First-principles data

pre-reaction complex of the gas-phase protolysis RuF₅ + (CH₃)₂NNH₂ → Ru(CH₃N(CH₃)NH)F₄ + HF, total spin 3/2 / ωB97X-D3(BJ) (remark: spin-contaminated) / H-F distance (bond that the reaction forms): 1.63 Å / H-F Mayer bond order (bond that the reaction forms): 0.13
transition state for the gas-phase protolysis reaction RuF₅ + CH₃OH → Ru(CH₃O)F₄ + HF, quartet path / ωB97X-D3(BJ) / H-F distance (forming bond): 1.06 Å / H-F Mayer bond order (forming bond): 0.64